Crystal & Space group & System & Functional & Result \\
\hline
Sr$_{2}$Pd$_{3}$P$_{3}$ & Immm & substitutional Ca on the Sr site (next to 6 P and 8 Pd), Ca doping level: 12.5% & GGA-PBEsol & near-Fermi-level density of states (DOS, window half-width ≈ 0.4 eV) 0.379 states/eV per atom \\
BaSrSbI & R3m & (11-20) face, d$_{slab}$ = 4.9 Å & r²SCAN & surface energy σ 0.47 J m-2 \\